Computed values

Formula  Symmetry  Theory  Remark  Result
Ni₂In₂Te  P6̄m2, hexagonal  PBEsol  -  single-crystal elastic constant C12 75.59 GPa; single-crystal elastic constant C13 67.81 GPa; single-crystal elastic constant C33 114.3 GPa; single-crystal elastic constant C44 17.90 GPa; Poisson's ratio (Voigt–Reuss–Hill average) 0.377; longitudinal sound velocity v_l (polycrystalline) 3.885 km s⁻¹
Ag₂PdTi₃  P4/mmm, tetragonal  PBEsol  -  single-crystal elastic constant C12 102.7 GPa; single-crystal elastic constant C13 116.6 GPa; single-crystal elastic constant C33 204.9 GPa; single-crystal elastic constant C44 81.65 GPa; Poisson's ratio (Voigt–Reuss–Hill average) 0.339; longitudinal sound velocity v_l (polycrystalline) 5.063 km s⁻¹
NiPtFe  I4mm, tetragonal  r2SCAN  -  single-crystal elastic constant C12 129.7 GPa; single-crystal elastic constant C13 190.9 GPa; single-crystal elastic constant C33 266.5 GPa; single-crystal elastic constant C44 110.9 GPa; maximum local spin moment 3.213 μB; Poisson's ratio (Voigt–Reuss–Hill average) 0.343
CdCoNiPb  F-43m  PBEsol  -  single-crystal elastic constant C12 94.93 GPa; single-crystal elastic constant C44 54.93 GPa; maximum local spin moment 0.922 μB; Poisson's ratio (Voigt–Reuss–Hill average) 0.352; longitudinal sound velocity v_l (polycrystalline) 3.617 km s⁻¹; transverse sound velocity v_t of the polycrystalline aggregate 1.728 km s⁻¹
SbScF₆  R3̄, rhombohedral  WC  -  single-crystal elastic constant C12 4.31 GPa
GaCo₂Ru  Fm3̄m, cubic  PBEsol  -  single-crystal elastic constant C12 202.3 GPa; single-crystal elastic constant C44 126.9 GPa; maximum local spin moment 1.491 μB; Poisson's ratio (Voigt–Reuss–Hill average) 0.358
Mn2CoIn  P4mm  PBEsol  doubtful  single-crystal elastic constant C12 88.59 GPa; single-crystal elastic constant C13 120.8 GPa; single-crystal elastic constant C33 186.8 GPa; single-crystal elastic constant C44 107.0 GPa; maximum local spin moment 2.474 μB; Poisson's ratio (Voigt–Reuss–Hill average) 0.277
Pt₂MnHf  I4/mmm, tetragonal  PBEsol  -  single-crystal elastic constant C12 156.2 GPa; single-crystal elastic constant C13 159.3 GPa; single-crystal elastic constant C33 354.3 GPa; single-crystal elastic constant C44 110.8 GPa; maximum local spin moment 3.389 μB; Poisson's ratio (Voigt–Reuss–Hill average) 0.308
YCo2Zn  R3m  PBEsol  -  single-crystal elastic constant C12 80.85 GPa; single-crystal elastic constant C13 58.86 GPa; single-crystal elastic constant C33 132.7 GPa; single-crystal elastic constant C44 37.54 GPa; maximum local spin moment 1.252 μB; Poisson's ratio (Voigt–Reuss–Hill average) 0.298
NiMn₂Cr  Fm3̄m, cubic  LDA  doubtful  single-crystal elastic constant C12 177.9 GPa; single-crystal elastic constant C44 121.7 GPa; maximum local spin moment 1.852 μB; Poisson's ratio (Voigt–Reuss–Hill average) 0.354
CoIrAg  I4mm  PBEsol  -  single-crystal elastic constant C12 86.16 GPa; single-crystal elastic constant C13 159.7 GPa; single-crystal elastic constant C33 252.6 GPa; single-crystal elastic constant C44 98.95 GPa; maximum local spin moment 1.422 μB; Poisson's ratio (Voigt–Reuss–Hill average) 0.307
AlFeRuHf  F4̄3m, cubic  PBEsol  -  single-crystal elastic constant C12 136.1 GPa; single-crystal elastic constant C44 94.95 GPa; maximum local spin moment 0.729 μB; Poisson's ratio (Voigt–Reuss–Hill average) 0.296; longitudinal sound velocity v_l (polycrystalline) 5.468 km s⁻¹; transverse sound velocity v_t of the polycrystalline aggregate 2.945 km s⁻¹
CoFeNbSi  F4̄3m, cubic  PBEsol  -  single-crystal elastic constant C12 204.4 GPa; single-crystal elastic constant C44 98.46 GPa; maximum local spin moment 1.113 μB; Poisson's ratio (Voigt–Reuss–Hill average) 0.353; longitudinal sound velocity v_l (polycrystalline) 6.582 km s⁻¹; transverse sound velocity v_t of the polycrystalline aggregate 3.136 km s⁻¹
MgNiCoMn  F4̄3m, cubic  PBEsol  -  single-crystal elastic constant C12 120.1 GPa; single-crystal elastic constant C44 108.5 GPa; maximum local spin moment 2.864 μB; Poisson's ratio (Voigt–Reuss–Hill average) 0.283; longitudinal sound velocity v_l (polycrystalline) 6.083 km s⁻¹; transverse sound velocity v_t of the polycrystalline aggregate 3.347 km s⁻¹
Cu₂PtFe  P4mm, tetragonal  PBEsol  -  single-crystal elastic constant C12 104.4 GPa; single-crystal elastic constant C13 167.0 GPa; single-crystal elastic constant C33 220.2 GPa; single-crystal elastic constant C44 119.9 GPa; maximum local spin moment 2.732 μB; Poisson's ratio (Voigt–Reuss–Hill average) 0.319
MnPbAl2  I4/mmm  PBEsol  -  single-crystal elastic constant C12 67.54 GPa; single-crystal elastic constant C13 34.51 GPa; single-crystal elastic constant C33 93.97 GPa; single-crystal elastic constant C44 1.32 GPa; maximum local spin moment 3.308 μB; Poisson's ratio (Voigt–Reuss–Hill average) 0.419
ZnPt₂Ni  P4/mmm, tetragonal  PBEsol  -  single-crystal elastic constant C12 191.1 GPa; single-crystal elastic constant C13 191.2 GPa; single-crystal elastic constant C33 252.8 GPa; single-crystal elastic constant C44 104.6 GPa; maximum local spin moment 0.237 μB; Poisson's ratio (Voigt–Reuss–Hill average) 0.343
Ag₂Rh  I4/mmm, tetragonal  PBEsol  -  single-crystal elastic constant C12 109.5 GPa; single-crystal elastic constant C13 131.7 GPa; single-crystal elastic constant C33 196.8 GPa; single-crystal elastic constant C44 68.89 GPa; maximum local spin moment 0.292 μB; direction-averaged Drude plasma frequency 5.838 eV
SnCoFeV  F4̄3m, cubic  AM05  -  single-crystal elastic constant C12 177.6 GPa; single-crystal elastic constant C44 82.11 GPa; maximum local spin moment 1.025 μB; Poisson's ratio (Voigt–Reuss–Hill average) 0.361; longitudinal sound velocity v_l (polycrystalline) 5.637 km s⁻¹; transverse sound velocity v_t of the polycrystalline aggregate 2.629 km s⁻¹
Zr2FeHg  P4/mmm  PBEsol  -  single-crystal elastic constant C12 80.87 GPa; single-crystal elastic constant C13 114.1 GPa; single-crystal elastic constant C33 169.9 GPa; single-crystal elastic constant C44 14.20 GPa; maximum local spin moment 0.976 μB; Poisson's ratio (Voigt–Reuss–Hill average) 0.413
RhFe₂Mo  I4/mmm, tetragonal  r2SCAN  doubtful  single-crystal elastic constant C12 201.5 GPa; single-crystal elastic constant C13 175.3 GPa; single-crystal elastic constant C33 237.8 GPa; single-crystal elastic constant C44 106.3 GPa; maximum local spin moment 2.683 μB; Poisson's ratio (Voigt–Reuss–Hill average) 0.358
Cu₂GdMg  Fm3̄m, cubic  PBEsol  -  single-crystal elastic constant C12 58.67 GPa; single-crystal elastic constant C44 20.07 GPa; maximum local spin moment 7.051 μB; Poisson's ratio (Voigt–Reuss–Hill average) 0.368; longitudinal sound velocity v_l (polycrystalline) 3.813 km s⁻¹; transverse sound velocity v_t of the polycrystalline aggregate 1.744 km s⁻¹
NiMnFe  I4mm, tetragonal  PBEsol  doubtful  single-crystal elastic constant C12 41.16 GPa; single-crystal elastic constant C13 156.6 GPa; single-crystal elastic constant C33 332.6 GPa; single-crystal elastic constant C44 177.8 GPa; maximum local spin moment 1.697 μB; Poisson's ratio (Voigt–Reuss–Hill average) 0.254
CoIrMnGe  F4̄3m, cubic  PBEsol  -  single-crystal elastic constant C12 207.7 GPa; single-crystal elastic constant C44 109.5 GPa; maximum local spin moment 3.292 μB; Poisson's ratio (Voigt–Reuss–Hill average) 0.357; longitudinal sound velocity v_l (polycrystalline) 5.197 km s⁻¹; transverse sound velocity v_t of the polycrystalline aggregate 2.448 km s⁻¹
CoFeRe  P3m1, trigonal  PBEsol  -  single-crystal elastic constant C12 216.5 GPa; single-crystal elastic constant C13 125.2 GPa; single-crystal elastic constant C33 443.0 GPa; single-crystal elastic constant C44 99.01 GPa; maximum local spin moment 1.956 μB; Poisson's ratio (Voigt–Reuss–Hill average) 0.305
Mn₂NbHf  P4/mmm, tetragonal  BEEF-vdW  -  single-crystal elastic constant C12 101.8 GPa; single-crystal elastic constant C13 103.8 GPa; single-crystal elastic constant C33 350.9 GPa; single-crystal elastic constant C44 59.55 GPa; maximum local spin moment 0.373 μB; Poisson's ratio (Voigt–Reuss–Hill average) 0.311
RhFe₂Cr  I4/mmm, tetragonal  PBEsol  doubtful  single-crystal elastic constant C12 77.93 GPa; single-crystal elastic constant C13 84.05 GPa; single-crystal elastic constant C33 256.5 GPa; single-crystal elastic constant C44 149.7 GPa; maximum local spin moment 2.120 μB; Poisson's ratio (Voigt–Reuss–Hill average) 0.157
Al₂CoTi  P4/mmm, tetragonal  PBEsol  -  single-crystal elastic constant C12 125.9 GPa; single-crystal elastic constant C13 95.48 GPa; single-crystal elastic constant C33 227.7 GPa; single-crystal elastic constant C44 123.1 GPa; maximum local spin moment 0.284 μB; Poisson's ratio (Voigt–Reuss–Hill average) 0.261
NiFeIr₂  I4̄m2, tetragonal  PBEsol  -  single-crystal elastic constant C12 209.8 GPa; single-crystal elastic constant C13 210.5 GPa; single-crystal elastic constant C33 466.9 GPa; single-crystal elastic constant C44 177.6 GPa; maximum local spin moment 2.274 μB; Poisson's ratio (Voigt–Reuss–Hill average) 0.283
CuFe₂V  I4̄m2, tetragonal  PBEsol  doubtful  single-crystal elastic constant C12 196.0 GPa; single-crystal elastic constant C13 174.5 GPa; single-crystal elastic constant C33 242.3 GPa; single-crystal elastic constant C44 134.1 GPa; maximum local spin moment 1.873 μB; Poisson's ratio (Voigt–Reuss–Hill average) 0.335
PdNi2Ga  P4/mmm  PBEsol  -  single-crystal elastic constant C12 174.2 GPa; single-crystal elastic constant C13 166.6 GPa; single-crystal elastic constant C33 254.1 GPa; single-crystal elastic constant C44 111.9 GPa; maximum local spin moment 0.344 μB; Poisson's ratio (Voigt–Reuss–Hill average) 0.330
Cu₂IrFe  P4mm, tetragonal  PBEsol  not the ground state  single-crystal elastic constant C12 70.99 GPa; single-crystal elastic constant C13 131.8 GPa; single-crystal elastic constant C33 212.4 GPa; single-crystal elastic constant C44 142.0 GPa; maximum local spin moment 0.723 μB; Poisson's ratio (Voigt–Reuss–Hill average) 0.238